Computed values

We ran SCAN+rVV10 on Ga2PAs in R-3m and found that its formation energy from the elements is -0.25 eV per atom. When Nb2WCo4Ag in Pmmm is calculated with PBEsol, the V/N is 13.2 Å3/atom.